Relaxed structures from a DFT study of Ruddlesden-Popper Sr4Ti3O10 with 2 Ca for Sr in 2 formula units; lowest arrangement found, stress-free

They can include metastable forms, forms that only their symmetry keeps from distorting, and reference structures, such as a clean host or a free molecule. Many lattices were held, and may come from another functional. Learned potentials proposed many of the starting structures, and made any amorphous part.

A crystal, started in the Ruddlesden–Popper n = 3 structure (CaSr3Ti3O10), loosely relaxed in PBEsol with the lattice free:
{"group": "Cc", "cell": {"a": 27.609, "b": 5.493, "c": 5.49, "beta": 90.45}, "sites": [["Ca", "4a", 0.049, 0.2312, 0.0338], ["O", "4a", 0.0412, 0.1969, 0.4741], ["O", "4a", 0.1033, 0.4672, 0.7813], ["O", "4a", 0.1158, 0.0276, 0.2187], ["O", "4a", 0.1807, 0.281, 0.4985], ["O", "4a", 0.2485, 0.013, 0.7628], ["O", "4a", 0.2545, 0.4858, 0.2359], ["O", "4a", 0.322, 0.2371, 0.5035], ["O", "4a", 0.3919, 0.4986, 0.7572], ["O", "4a", 0.3928, 0.0007, 0.2551], ["O", "4a", 0.4645, 0.2445, 0.5073], ["Sr", "4a", 0.1826, 0.2494, 0.0012], ["Sr", "4a", 0.3211, 0.2492, 0.0017], ["Sr", "4a", 0.4559, 0.2518, 0.0085], ["Ti", "4a", 0.1088, 0.2486, 0.5167], ["Ti", "4a", 0.2513, 0.2522, 0.5022], ["Ti", "4a", 0.3938, 0.2479, 0.5055]]}

A crystal, started in the Ruddlesden–Popper n = 3 structure (2 Ca, 20 O, 6 Sr and 6 Ti atoms), loosely relaxed in PBEsol with the lattice free:
34
Lattice="3.8763 3.887 0.004 3.8863 -3.897 -0.0008 -1.944 -1.9523 -13.7602" pbc="T T T"
O 1.969 -3.906 -13.715
O 3.879 -1.934 -13.597
Sr 3.885 -3.899 -11.846
O 1.812 -1.899 -11.82
Sr 3.879 0.004 -11.846
O 2.057 1.868 -11.819
O 1.938 -3.905 -9.957
O 3.878 -1.962 -9.967
O -0.004 -1.954 -9.795
Ti 1.933 -1.953 -9.84
O 1.936 -0.012 -9.816
Ti 1.94 1.943 -9.836
Sr 3.863 -3.885 -8.134
Sr 3.894 -0.03 -8.134
O 2.003 -2.048 -7.889
O 5.751 -1.876 -7.889
O 0.357 -0.044 -5.794
O 3.534 0.046 -5.794
Ca 1.929 -1.8 -5.559
Ca 1.922 1.762 -5.556
O 5.824 -0.139 -4.192
O 3.765 -1.96 -3.965
Ti 3.865 -3.901 -3.935
Ti 3.881 -0.004 -3.933
O 4.007 1.933 -3.864
O 1.944 0.104 -3.65
O 3.681 -3.859 -1.954
Sr 1.944 -1.919 -1.919
Sr 5.827 -1.945 -1.903
O 4.087 -0.063 -1.949
O 1.942 -0.03 -0.16
O 3.853 1.939 -0.062
Ti 3.878 -3.879 -0.007
Ti 3.894 0.015 -0.008

A crystal, started in the Ruddlesden–Popper n = 3 structure (CaSr3Ti3O10), loosely relaxed in PBEsol with the lattice free:
{"group": "C2", "cell": {"a": 27.502, "b": 5.486, "c": 5.511, "beta": 90.22}, "sites": [["Ca", "4c", 0.2026, 0.4793, 0.4801], ["O", "4c", 0.0045, 0.2518, 0.2498], ["O", "4c", 0.0046, 0.7521, 0.2498], ["O", "4c", 0.0706, 0.5076, 0.9687], ["O", "4c", 0.0708, 0.9968, 0.5344], ["O", "4c", 0.1355, 0.2556, 0.2557], ["O", "4c", 0.1377, 0.7579, 0.2445], ["O", "4c", 0.1448, 0.2468, 0.7536], ["O", "4c", 0.1483, 0.7384, 0.7374], ["O", "4c", 0.2106, 0.4928, 0.052], ["O", "4c", 0.2134, 0.0257, 0.4722], ["Sr", "4c", 0.0692, 0.0001, 0.0009], ["Sr", "4c", 0.0698, 0.4987, 0.4995], ["Sr", "4c", 0.2039, 0.9972, 0.0062], ["Ti", "2a", 0, 0.4998, 0], ["Ti", "2b", 0, 0.9973, 0.5], ["Ti", "4c", 0.1423, 0.4944, 0.9961], ["Ti", "4c", 0.1432, 0.9941, 0.4973]]}

A crystal, started in the Ruddlesden–Popper n = 3 structure (CaSr3Ti3O10), loosely relaxed in PBEsol with the lattice free:
{"group": "P2_1", "cell": {"a": 5.491, "b": 5.504, "c": 14.016, "beta": 100.9}, "sites": [["Ca", "2a", 0.4765, 0.0187, 0.4051], ["O", "2a", 0.0159, 0.2378, 0.0087], ["O", "2a", 0.077, 0.53, 0.5791], ["O", "2a", 0.1263, 0.2618, 0.2767], ["O", "2a", 0.1616, 0.7671, 0.2969], ["O", "2a", 0.176, 0.4691, 0.8586], ["O", "2a", 0.3108, 0.5305, 0.1413], ["O", "2a", 0.3524, 0.2432, 0.7123], ["O", "2a", 0.3776, 0.7441, 0.7291], ["O", "2a", 0.4699, 0.456, 0.4268], ["O", "2a", 0.485, 0.7603, 0.9917], ["Sr", "2a", 0.0461, 0.996, 0.592], ["Sr", "2a", 0.1801, 0.9997, 0.8616], ["Sr", "2a", 0.3235, 0.0002, 0.1397], ["Ti", "2a", 0.1004, 0.5024, 0.7162], ["Ti", "2a", 0.2489, 0.5005, 0.0014], ["Ti", "2a", 0.3998, 0.5026, 0.2869]]}

A crystal, started in the Ruddlesden–Popper n = 3 structure (CaSr3Ti3O10), loosely relaxed in PBEsol with the lattice free:
{"group": "Cc", "cell": {"a": 5.493, "b": 27.509, "c": 5.506, "beta": 90.16}, "sites": [["Ca", "4a", 0.2225, 0.0475, 0.0193], ["O", "4a", 0.0038, 0.2436, 0.2496], ["O", "4a", 0.0039, 0.2522, 0.7496], ["O", "4a", 0.0087, 0.3885, 0.7596], ["O", "4a", 0.0098, 0.1149, 0.2455], ["O", "4a", 0.2387, 0.3206, 0.4685], ["O", "4a", 0.2434, 0.0367, 0.4551], ["O", "4a", 0.2697, 0.1793, 0.5306], ["O", "4a", 0.2829, 0.4604, 0.5302], ["O", "4a", 0.4852, 0.101, 0.7663], ["O", "4a", 0.495, 0.3934, 0.2436], ["Sr", "4a", 0.2465, 0.4539, 0.9962], ["Sr", "4a", 0.2483, 0.1802, 0.9996], ["Sr", "4a", 0.2496, 0.3191, 0.9992], ["Ti", "4a", 0.2397, 0.3919, 0.5026], ["Ti", "4a", 0.2431, 0.1066, 0.5029], ["Ti", "4a", 0.248, 0.2493, 0.4998]]}

A crystal, started in the Ruddlesden–Popper n = 3 structure (CaSr3Ti3O10), relaxed in PBEsol with the lattice free:
{"group": "Pc", "cell": {"a": 14.016, "b": 5.505, "c": 5.491, "beta": 100.81}, "sites": [["Ca", "2a", 0.405, 0.2678, 0.2334], ["O", "2a", 0.0089, 0.493, 0.7578], ["O", "2a", 0.1418, 0.2126, 0.5656], ["O", "2a", 0.27, 0.475, 0.3517], ["O", "2a", 0.2986, 0.0304, 0.9237], ["O", "2a", 0.4207, 0.3094, 0.6793], ["O", "2a", 0.5739, 0.2266, 0.2909], ["O", "2a", 0.7119, 0.4997, 0.1083], ["O", "2a", 0.7248, 0.0011, 0.6158], ["O", "2a", 0.8591, 0.2767, 0.4294], ["O", "2a", 0.9913, 0.0077, 0.2346], ["Sr", "2a", 0.1379, 0.2508, 0.0649], ["Sr", "2a", 0.591, 0.246, 0.8009], ["Sr", "2a", 0.8608, 0.2508, 0.9286], ["Ti", "2a", 0.0005, 0.2486, 0.4978], ["Ti", "2a", 0.2856, 0.2517, 0.6557], ["Ti", "2a", 0.7153, 0.2502, 0.3598]]}

A crystal, started in the Ruddlesden–Popper n = 3 structure (CaSr3Ti3O10), relaxed in r2SCAN+rVV10 with the lattice free:
{"group": "Pc", "cell": {"a": 14.077, "b": 5.505, "c": 5.493, "beta": 100.86}, "sites": [["Ca", "2a", 0.405, 0.2666, 0.2283], ["O", "2a", 0.0073, 0.4944, 0.7565], ["O", "2a", 0.1414, 0.2177, 0.5665], ["O", "2a", 0.2714, 0.4763, 0.355], ["O", "2a", 0.2965, 0.0282, 0.9212], ["O", "2a", 0.4204, 0.3033, 0.6844], ["O", "2a", 0.5742, 0.2316, 0.2903], ["O", "2a", 0.7137, 0.4999, 0.1089], ["O", "2a", 0.7238, 0.0008, 0.6146], ["O", "2a", 0.8592, 0.2713, 0.4294], ["O", "2a", 0.9927, 0.0061, 0.2377], ["Sr", "2a", 0.1381, 0.2509, 0.0651], ["Sr", "2a", 0.591, 0.2473, 0.8003], ["Sr", "2a", 0.8609, 0.2507, 0.9292], ["Ti", "2a", 0.0005, 0.2486, 0.4978], ["Ti", "2a", 0.2853, 0.2515, 0.653], ["Ti", "2a", 0.7159, 0.2501, 0.36]]}

A crystal, started in the Ruddlesden–Popper n = 3 structure (CaSr3Ti3O10), relaxed in LDA with the lattice free:
{"group": "Pc", "cell": {"a": 13.876, "b": 5.455, "c": 5.436, "beta": 100.77}, "sites": [["Ca", "2a", 0.405, 0.2678, 0.2333], ["O", "2a", 0.0094, 0.4924, 0.7587], ["O", "2a", 0.142, 0.2108, 0.566], ["O", "2a", 0.2696, 0.4749, 0.3532], ["O", "2a", 0.2992, 0.0302, 0.9258], ["O", "2a", 0.421, 0.3119, 0.6787], ["O", "2a", 0.5733, 0.2255, 0.2909], ["O", "2a", 0.7115, 0.4998, 0.1083], ["O", "2a", 0.7252, 0.0011, 0.6162], ["O", "2a", 0.859, 0.2785, 0.4295], ["O", "2a", 0.9908, 0.0084, 0.2336], ["Sr", "2a", 0.1383, 0.2512, 0.0641], ["Sr", "2a", 0.5908, 0.2459, 0.8011], ["Sr", "2a", 0.8606, 0.2507, 0.9279], ["Ti", "2a", 0.0005, 0.2487, 0.4969], ["Ti", "2a", 0.2857, 0.2513, 0.6543], ["Ti", "2a", 0.7152, 0.2502, 0.3598]]}
